Simulation summary

Formula, Symmetry, Functional, net magnetization [Bohr magnetons per atom]
FeRh2Cu, P4/mmm, r²SCAN, 0.00
LiS4Tl2U, P2/m, r²SCAN, 0.00
Sr2CoPN, P21/m, r²SCAN, 0.00
AgCuF6Zn, P-31c, r²SCAN, 0.00
Ga6Ti3V2, Pmmn, r²SCAN, 0.00
MoMnRh6, P4/mmm, r²SCAN, 0.00
Co3Ni7, C2/m, r²SCAN, 1.08
MgNi2IrO6, R3, r2SCAN+U, 0.10
PtSc2Y, Cmcm, r²SCAN, 0.00
CrMoW, Amm2, r²SCAN, 0.00
ScCrRh4In2, P4/mmm, r²SCAN, 0.00
K2O5PuRb, Immm, r²SCAN, 0.00